1. baddeleyite-type HfO2, fluorine incorporated on the oxygen sublattice neighboring a hafnium monovacancy (F_O–V_Hf): HSE06 hybrid DFT (remark: shallow levels aren't counted) lowest stable charge state -3 e
2. low quartz (SiO2), magnesium incorporated on the silicon sublattice neighboring sulfur incorporated on the oxygen sublattice (Mg_Si–S_O): HSE06 hybrid DFT (remark: shallow levels aren't counted) lowest stable charge state -2 e